Computed values

Si, interstitial Mn, charge +1, spin 2, about C3v symmetry, nucleus: Si with 4 Si at 2.36 to 2.41 Å and 1 Mn at 2.73 Å, 2.73 Å from the atom with the most spin, mean of 3 alike / HSE06 (remark: the isotropic part lacks core polarization) / isotropic part of the ²⁹Si hyperfine tensor -3.85 MHz / A_dip(²⁹Si) (A∥ = A_iso + 2A_dip) -1.56 MHz